{"formula": "Ba₆NO₃F₂", "sg": "C2/m, no. 12", "xc": "SevenNet-0 (machine-learned potential)", "wavenumber of the lowest-lying optical phonon at the Brillouin zone centre (negative if imaginary) [1/cm]": 49.42}
{"formula": "SnHfS₄", "sg": "C2/c, no. 15", "xc": "rVV10", "wavenumber of the lowest-lying optical phonon at the Brillouin zone centre (negative if imaginary) [1/cm]": 35.79}
{"formula": "Mg2Au4AgAl", "sg": "R-3m", "xc": "EAM (force field)", "wavenumber of the lowest-lying optical phonon at the Brillouin zone centre (negative if imaginary) [1/cm]": 38.33}
{"formula": "Ni₇Fe₂", "sg": "P3̄1m, no. 162", "xc": "GGA-PBEsol", "wavenumber of the lowest-lying optical phonon at the Brillouin zone centre (negative if imaginary) [1/cm]": 128.5}
{"formula": "Sn₃AuNi", "sg": "P2₁/c, no. 14", "xc": "SevenNet-0 (machine-learned potential)", "wavenumber of the lowest-lying optical phonon at the Brillouin zone centre (negative if imaginary) [1/cm]": 26.53}
{"formula": "Ga₂IrZr", "sg": "Cmcm, no. 63", "xc": "GGA-PBEsol", "wavenumber of the lowest-lying optical phonon at the Brillouin zone centre (negative if imaginary) [1/cm]": 93.02}
{"formula": "Sr₂Ba₂P₂O", "sg": "I4/mmm, no. 139", "xc": "SevenNet-l3i5 (machine-learned potential)", "wavenumber of the lowest-lying optical phonon at the Brillouin zone centre (negative if imaginary) [1/cm]": 31.52}
{"formula": "TiZr₂C₂", "sg": "C2/m, no. 12", "xc": "GGA-PBEsol", "wavenumber of the lowest-lying optical phonon at the Brillouin zone centre (negative if imaginary) [1/cm]": 178.5}
{"formula": "La2Pd2SiAs", "sg": "P-6m2", "xc": "GGA-PBEsol", "wavenumber of the lowest-lying optical phonon at the Brillouin zone centre (negative if imaginary) [1/cm]": 27.90}
{"formula": "RhRuZrMg", "sg": "F4̄3m, no. 216", "xc": "GGA-PBEsol", "wavenumber of the lowest-lying optical phonon at the Brillouin zone centre (negative if imaginary) [1/cm]": 167.7}
{"formula": "Al₅Ni₂RuTi₂", "sg": "P4/mmm, no. 123", "xc": "MACE-MPA-0 (machine-learned potential)", "wavenumber of the lowest-lying optical phonon at the Brillouin zone centre (negative if imaginary) [1/cm]": 85.76}
{"formula": "Al₄Cu₂Ti", "sg": "R3m, no. 160", "xc": "PET-OMAD-S (machine-learned potential)", "wavenumber of the lowest-lying optical phonon at the Brillouin zone centre (negative if imaginary) [1/cm]": 59.03}